With vdW-DF, we obtain for NbVP (P-62m) (remark: doubtful: it includes the strain energy of another functional's geometry) a formation energy of -0.72 eV/atom. With PBEsol, we obtain for Ag4OSe (P4mm) a formation energy of 0.03 eV/atom. With r²SCAN, we obtain for Ca3Ag (Pm-3m) a formation energy of 0.00 eV/atom. Calculations on LaZr3N4 (Pm-3m) with PBEsol yield a formation energy of -1.60 eV/atom. With PET-OMAD-S+D3(BJ) (machine-learned potential), we obtain for CsRbLi2ZrSe4 (P2) a formation energy of -1.29 eV/atom. Calculations on ZrZnSn (P63/mmc) with PBEsol yield a formation energy of -0.31 eV/atom. Calculations on Y2RuNi (P4/mmm) with rev-vdW-DF2 yield a formation energy of -0.41 eV/atom. Calculations on SrRh3Zn2 (P6/mmm) with HSE06 (remark: doubtful: it includes the strain energy of another functional's geometry) yield a formation energy of -0.42 eV/atom. With LDA, we obtain for Al3PAs2 (I-4m2) a formation energy of -0.51 eV/atom. With HSE06, we obtain for CdHg2S3 (Cc) a formation energy of -0.43 eV/atom. Calculations on defect chalcopyrite magnesium gallium selenide with vdW-DF3-opt2 yield a formation energy of -0.77 eV/atom. Calculations on Mg2Zn3S5 (I-4m2) with PET-OMAD-S (machine-learned potential) yield a formation energy of -1.05 eV/atom. Calculations on Zr2WNi (P4/mmm) with PBEsol yield a formation energy of -0.13 eV/atom. Calculations on HfTa2N (P4/nmm) with LDA (remark: doubtful: it includes the strain energy of another functional's geometry) yield a formation energy of -1.03 eV/atom. With SCAN, we obtain for KAsS2 (P-3m1) a formation energy of -0.68 eV/atom. With PET-OMAD-S (machine-learned potential), we obtain for InGaSbAs (P4/nmm) a formation energy of 0.00 eV/atom.